compound	space group	functional	difference between the lowest direct and fundamental band gaps (E_dir − Eg) in DD-r2SCANH [eV]
rhombohedral ZrHfMg₂N₄	R3̄m	DD-r2SCANH with spin-orbit coupling	0.80